Simulation summary

* cubic yttrium oxide, Ca substituting for Y complexed with Ge substituting for Y, charge +1, spin 1/2, on the Y site with 6 O at a mean 2.28 Å and the Y site with 6 O at a mean 2.28 Å, about C1 symmetry, nucleus: Y with 6 O at 2.19 to 2.43 Å, 2.29 Å from the atom with the most spin: PBEsol on HSE06 geometries integrated spin magnetization in the atom's Voronoi volume -0.007 electrons